Computed values

At the PBEsol level, RbYCdAs2 (Cmc21) (remark: doubtful) shows an electron band mass of 0.33 m_e.
At the PBEsol level, NaLaSn2O6 (I-42m) shows an electron band mass of 0.31 m_e.
At the PBEsol level, PbSi2N4 (Pm) shows an electron band mass of 0.33 m_e.
At the RPBE level, Ga10P8SbAs (Pm) shows an electron band mass of 0.11 m_e.
At the AM05 level, ordered Cs0.25Rb0.75F (Pm-3m) shows an electron band mass of 0.46 m_e.
At the r²SCAN+rVV10 level, a sheet of 2H-MoTe2 (P63/mmc) (2 layers) (remark: doubtful) shows an electron band mass of 0.53 m_e.
According to r²SCAN+D3(BJ), a two-dimensional crystal of ordered ThSe0.5S2.5 (Pm) (2 layers thick) (remark: doubtful) has an electron band mass of 0.39 m_e.
According to LDA, Al4AsSb3 (Cm) has an electron band mass of 0.11 m_e.
According to PBE+D3(BJ), ordered Mg0.5Zn0.5Br0.75Cl1.25 (P1) has an electron band mass of 0.42 m_e.
According to PBE+D3(BJ), ordered LaAl0.75Ga0.25O3 (R-3) has an electron band mass of 1.12 m_e.
According to PBEsol, Ta4Nb2O15 (Cm) has an electron band mass of 1.79 m_e.
At the LDA level, a two-dimensional crystal of ordered PbGe3S1.5Se2.5 (remark: doubtful: the k-points may have missed a band edge, or a crossing of bands) shows an electron band mass of 0.17 m_e.